Simulation summary

Formula  Symmetry  Case  Method  Remark  Result
Ti2Te  I4/mmm  Pb-on-Ti substitution (Pb(Ti)), substitution level 1/18  r2SCAN-L  -  DOS near EF (about ±0.4 eV) 0.952 states/eV per atom
Ga2Cu3Ca2  C2/m  -  rMS-RPBEl  -  DOS near EF (about ±0.4 eV) 0.445 states/eV per atom
YRhGe  Pnma  neutral Ge-on-Rh antisite, 24-atom cell  SOGGA11  -  DOS near EF (about ±0.4 eV) 0.537 states/eV per atom
Ba2CuGa3Al4  P-4m2  -  PBEsol  -  DOS near EF (about ±0.4 eV) 0.365 states/eV per atom
Ta3Ba2NaO9  P-3m1  neutral O vacancy defect (Vac(O)) (5-fold site), 30 atoms/cell  HSEsol  -  DOS near EF (about ±0.4 eV) 0.218 states/eV per atom
Rh2CoSeS3  R-3m  -  r²SCAN  -  DOS near EF (about ±0.4 eV) 0.613 states/eV per atom
RhLa4  I41/amd  -  SCAN  -  DOS near EF (about ±0.4 eV) 1.149 states/eV per atom
In3AlRh2Ir2Fe4Hf4  Fmm2  -  TPSS  -  DOS near EF (about ±0.4 eV) 0.335 states/eV per atom
MnInScSe3  Cmcm  Hg-on-In substitution (Hg(In)), substitution level 1/6  r²SCAN  not the ground state  DOS near EF (about ±0.4 eV) 0.110 states/eV per atom; spin polarization ratio near the Fermi energy 94.04 %; total spin magnetic moment of the cell 29 Bohr magnetons; maximum spin magnetic moment on a single atom 4.277 Bohr magnetons
Mo3K2As3  P-6m2  neutral As-on-Mo antisite defect (As(Mo)) (site 1 of 2), 32 atoms/cell  LDA  -  DOS near EF (about ±0.4 eV) 0.521 states/eV per atom
Ga2Cu3Y  Cmmm  Zn-on-Cu substitution (Zn(Cu)) (8-fold site), substitution level 1/18  HSE06  -  DOS near EF (about ±0.4 eV) 0.292 states/eV per atom
Ga3NbZr4  I4/mcm  -  OFR2  -  DOS near EF (about ±0.4 eV) 0.962 states/eV per atom